Calculated properties

crystal	symmetry	case	theory	average O–Si bond length over 2 bonds to the defect O [Å]
4H-SiC	P63mc	O on C's site next to P on C's site, 4H polytype, charge +1, C1 symmetry	PBEsol at r2SCAN's lattice	1.698